Formula	Space group	Case	Theory	Result	experiment
Cu$_7$Si	No. 225	+0.5% uniaxial strain along [110]	GFN1-xTB (tight binding)	wavenumber of the lowest-lying optical phonon at the Brillouin zone centre (negative if imaginary) 38.72 cm^-1	-
Ag$_2$LiSb	No. 194	-	hybrid DFT (HSE06)	mean atomic volume 20 Å3/atom	-
Ti4CuAl3	P3m1	-	EAM (force field)	wavenumber of the lowest-lying optical phonon at the Brillouin zone centre (negative if imaginary) 33.87 cm^-1	-
SrCaNBr	P63mc	-	DFT (r2SCAN)	calculated smallest direct gap 2.625 eV	-
Al$_8$PAs$_7$	No. 160	-	DFT (LDA)	calculated smallest direct gap 1.893 eV	-
YAlO$_3$	No. 167	-	hybrid DFT (HSE06)	cell parameter a 5.253 Å; lattice parameter c 12.62 Å; crystallographic density D$_x$ 5.415 g/cm^3; mean nearest-neighbour (NN) spacing 1.956 Å; shortest Al–neighbor distance in the first coordination shell 1.887 Å; first-shell Al bond distance (max.) 1.887 Å	YAlO3 (perovskite, Pnma): density 5.35 g/cm³ (from unit-cell volume)
Mg$_2$C$_3$	No. 58	-	DD-RSH-CAM+SOC	calculated smallest direct gap 4.042 eV	-
Ir3In2Al	P4/mmm	+3.6% biaxial strain in the (001) plane, other dimensions held	hybrid DFT (HSE06)	calculated band-gap energy 0.0 eV	-